Calculations on NaCaCdAs (F-43m) with HSEsol (remark: doubtful: the k-points may have missed a band edge, or a crossing of bands) yield a calculated band gap of 0.24 eV. Calculations on trigonal Hg<sub>3</sub>SSe<sub>2</sub> (P3m1) (uniaxial [11-20] strain of -1.6%) with PBE0 (remark: doubtful: the k-mesh, or the interpolation on it, may be too coarse) yield a calculated band gap of 0.46 eV. With HSEsol, we obtain for monoclinic Al<sub>4</sub>AsSbBi<sub>2</sub> (P2/m) a calculated band gap of 0.00 eV. Calculations on orthorhombic Pb<sub>2</sub>SnSSe<sub>2</sub> (Imm2) with HSE12 yield a calculated band gap of 0.52 eV.